rhombohedral LaAlB2O6 in R-3; r2SCAN; lattice constant a 4.804 Å; lattice constant c 15.83 Å
(001) orthorhombic Ba2Pb surface in Pnma, 5.3 Å thick; HSE06; theoretical band gap 0.00 eV
Li4Cl3Br in Pm-3m, Hg substituting for Li (next to 6 Cl), 1 in 16; HSE06; substitution energy 4.18 eV
hexagonal CaPt4Al6 in P-6m2, neutral Pt-on-Ca antisite (PtCa), vs. pure elements, 66 atoms/cell; HSE06 (remark: doubtful: it includes the strain energy of another functional's geometry); formation energy 3.05 eV
Rb2NaMnO4 in P21/m; r2SCAN; magnetic moment 0.25 μB/atom
CaBe2Ge2-type ThCo2P2, P-site As (AsP) (4-fold site), on 1 of 12 sublattice sites; r2SCAN; lattice constant a 4.043 Å; lattice constant c 9.055 Å; mean distance from the doped site to its 4 nearest neighbours 2.310 Å; change in volume per atom 0.853 %
(11-20) hexagonal LaPtAs surface in P-6m2, 10.8 Å thick; HSE06; density of states within about 0.2 eV of the Fermi level 0.195 states/eV per atom
rhombohedral Ni4Zn in R-3m; HISS (remark: doubtful: the cells may be in different spin or electronic states, so their differences needn't come from the stated change); magnetic moment 0.75 μB/atom